Computed values

Task: estimate the r2SCAN+rVV10 result for the reaction La-O + NH3 → La-NH2 + H-O of one molecule with one La-O bond in glassy La2Hf2O7 (at one 2.55 Å bond picked as typical, with the attacked La bonded to 8 O, and the leaving O to 1 Hf and 3 La at angles of 90°, 102° and 103° to the bond, at the transition state) (remark: a learned potential made the glass; other bonds change too; a higher saddle may lie on the way).
Answer: partial-Hessian imaginary frequency (remaining host atoms fixed) 586 cm-1, La–O distance (attacked atom to leaving atom) 2.75 angstrom, distance of the molecule's nitrogen atom from the attacked lanthanum atom 2.88 angstrom, N(molecule)–H(transferred) distance 2.30 angstrom and distance of the transferred hydrogen atom from the leaving oxygen atom 0.97 angstrom

Task: estimate the r2SCAN+rVV10 result for the reaction Si-C + HBr → Si-Br + H-C of one molecule with one Si-C bond in amorphous organosilicate dielectric (SiCOH) with a CH2 bridge fraction of 0.25 (model composition Si32C16O48H32) (at one 1.85 Å bond picked as typical, with the attacked Si bonded to 2 O and 2 C, and the leaving C to 2 H and 2 Si at angles of 110°, 110° and 111° to the bond, at the transition state) (remark: the glass is a bond-switching model).
Answer: partial-Hessian imaginary frequency (remaining host atoms fixed) 88 cm-1, Si–C distance (attacked atom to leaving atom) 2.44 angstrom, distance of the molecule's bromine atom from the attacked silicon atom 2.95 angstrom, Br(molecule)–H(transferred) distance 2.27 angstrom and distance of the transferred hydrogen atom from the leaving carbon atom 1.14 angstrom

Task: estimate the r2SCAN+rVV10 result for the reaction Si-N + HCl → Si-Cl + H-N of one molecule with one Si-N bond in glassy Si2N2O (at one 1.72 Å bond picked for a low transition state, with the attacked Si bonded to 1 O and 3 N, and the leaving N to 3 Si at angles of 87° and 122° to the bond, at the transition state) (remark: a learned potential made the glass; the highest of 2 saddles; the attacked bond doesn't fully break).
Answer: partial-Hessian imaginary frequency (remaining host atoms fixed) 614 cm-1, Si–N distance (attacked atom to leaving atom) 1.76 angstrom, distance of the molecule's chlorine atom from the attacked silicon atom 3.20 angstrom, Cl(molecule)–H(transferred) distance 1.53 angstrom and distance of the transferred hydrogen atom from the leaving nitrogen atom 1.35 angstrom

Q: What does r2SCAN+rVV10 give for the reaction Al-O + H2 → Al-H + H-O of one molecule with one Al-O bond in amorphous HfAl2O5 (at one 1.82 Å bond picked as typical, with the attacked Al bonded to 5 O, and the leaving O to 3 Al at angles of 98° and 132° to the bond, at the transition state) (remark: a learned potential made the glass; other bonds change too; the attacked bond doesn't fully break)?
A: The partial-Hessian imaginary frequency (remaining host atoms fixed) is 639 cm-1, the Al–O distance (attacked atom to leaving atom) is 2.11 angstrom, the interatomic distance from the attacked Al center to the attacking H of the reacting molecule is 1.72 angstrom, the H(attacking)–H(transferred) distance is 1.15 angstrom and the distance of the transferred hydrogen atom from the leaving oxygen atom is 1.13 angstrom.

Q: What does r2SCAN+rVV10 give for the reaction Si-C + HBr → Si-Br + H-C of one molecule with one Si-C bond in amorphous SiOCN (hydrogen content 11 at.%, cell composition Si40O40N18C10H14) (at one 2.03 Å bond picked for a low transition state, with the attacked Si bonded to 1 O, 1 N and 2 C, and the leaving C to 4 Si at angles of 99°, 115° and 116° to the bond, at the transition state) (remark: the glass is a bond-switching model; the highest of 2 saddles)?
A: The partial-Hessian imaginary frequency (remaining host atoms fixed) is 983 cm-1, the Si–C distance (attacked atom to leaving atom) is 2.24 angstrom, the distance of the molecule's bromine atom from the attacked silicon atom is 3.29 angstrom, the Br(molecule)–H(transferred) distance is 1.86 angstrom and the distance of the transferred hydrogen atom from the leaving carbon atom is 1.43 angstrom.

Task: estimate the r2SCAN+rVV10 result for the reaction Se-Se + CH3OH → Se-OCH3 + H-Se of one molecule with one Se-Se bond in amorphous GeSe2 (at one 2.35 Å bond picked as typical, with the attacked Se bonded to 1 Se and 1 Ge, and the leaving Se to 1 Se and 1 Ge at an angle of 97° to the bond, at the transition state) (remark: a learned potential made the glass).
Answer: partial-Hessian imaginary frequency (remaining host atoms fixed) 363 cm-1, separation between the attacked Se and the departing Se 3.27 angstrom, distance of the molecule's oxygen atom from the attacked selenium atom 1.92 angstrom, O(molecule)–H(transferred) distance 1.18 angstrom and distance of the transferred hydrogen atom from the leaving selenium atom 1.76 angstrom

Q: What does r2SCAN+rVV10 give for the reaction Si-O + H2 → Si-H + H-O of one molecule with one Si-O bond in glassy Zn2SiO4 (at one 1.68 Å bond picked as typical, with the attacked Si bonded to 4 O, and the leaving O to 1 Si and 3 Zn at angles of 87°, 108° and 108° to the bond, at the transition state) (remark: a learned potential made the glass; other bonds change too; reducing the cations instead may be far more favourable; the highest of 2 saddles)?
A: The partial-Hessian imaginary frequency (remaining host atoms fixed) is 108 cm-1, the Si–O distance (attacked atom to leaving atom) is 2.35 angstrom, the interatomic distance from the attacked Si center to the attacking H of the reacting molecule is 1.60 angstrom, the H(attacking)–H(transferred) distance is 2.29 angstrom and the distance of the transferred hydrogen atom from the leaving oxygen atom is 0.97 angstrom.

Q: What does r2SCAN+rVV10 give for the reaction Si-H + NH3 → Si-NH2 + H2 of one molecule with one Si-H bond in H12Si108 model of a-Si:H with 10% H (at one 1.5 Å bond picked as typical, with the attacked Si bonded to H at 1.50, Si at 2.33, Si at 2.35 and Si at 2.48 Å, and the leaving H to 1 Si, at the transition state) (remark: a learned potential made the glass; the highest of 2 saddles)?
A: The partial-Hessian imaginary frequency (remaining host atoms fixed) is 1188 cm-1, the Si–H distance (attacked atom to leaving atom) is 2.61 angstrom, the distance of the molecule's nitrogen atom from the attacked silicon atom is 1.82 angstrom, the N(molecule)–H(transferred) distance is 1.28 angstrom and the internuclear distance r between the leaving and transferred H atoms is 1.06 angstrom.

Q: What does r2SCAN+rVV10 give for the reaction Ge-S + NH3 → Ge-NH2 + H-S of one molecule with one Ge-S bond in amorphous GeS2 (at one 2.42 Å bond picked for a low product, with the attacked Ge bonded to 2 S, and the leaving S to 2 Ge at an angle of 89° to the bond, at the transition state) (remark: a learned potential made the glass; the highest of 2 saddles)?
A: The partial-Hessian imaginary frequency (remaining host atoms fixed) is 238 cm-1, the Ge–S distance (attacked atom to leaving atom) is 4.36 angstrom, the distance of the molecule's nitrogen atom from the attacked germanium atom is 1.82 angstrom, the N(molecule)–H(transferred) distance is 2.53 angstrom and the distance of the transferred hydrogen atom from the leaving sulfur atom is 1.35 angstrom.

Q: What does r2SCAN+rVV10 give for the reaction Si-C + HBr → Si-Br + H-C of one molecule with one Si-C bond in amorphous SiOC (9 at.% C, no H, modeled as Si42C10O64) (at one 1.97 Å bond picked for a low transition state, with the attacked Si bonded to 2 O and 2 C, and the leaving C to 4 Si at angles of 84°, 104° and 129° to the bond, at the transition state) (remark: the glass is a bond-switching model)?
A: The partial-Hessian imaginary frequency (remaining host atoms fixed) is 143 cm-1, the Si–C distance (attacked atom to leaving atom) is 2.34 angstrom, the distance of the molecule's bromine atom from the attacked silicon atom is 2.95 angstrom, the Br(molecule)–H(transferred) distance is 1.96 angstrom and the distance of the transferred hydrogen atom from the leaving carbon atom is 1.26 angstrom.